Within PBEsol, Ti2Mn3Al (Cmmm) is found to have a formation energy of -0.29 eV/atom.

NaInAs (C2/m) was studied in LDA (remark: doubtful: it includes the strain energy of another functional's geometry), where its formation energy equals -0.33 eV/atom.

Within HSE06, RhRu7 (Fm-3m) (remark: doubtful: it includes the strain energy of another functional's geometry) is found to have a formation energy of 0.11 eV/atom.

Within PBEsol, Tl2PbSe3 (C2/m) is found to have a formation energy of -0.33 eV/atom.

Within r2SCAN, Al2B4N3As3 (Amm2) (remark: doubtful: it includes the strain energy of another functional's geometry) is found to have a formation energy of -0.20 eV/atom.

Within TM, In8N3As4Sb (P3m1) (remark: doubtful: it includes the strain energy of another functional's geometry) is found to have a formation energy of 0.14 eV/atom.

La2Ni4AlSi3 (P-4m2) was studied in r2SCAN, where its formation energy equals -0.75 eV/atom.

Within LDA+SOC, Ti3Mo5 (P4/mmm) is found to have a formation energy of -0.16 eV/atom.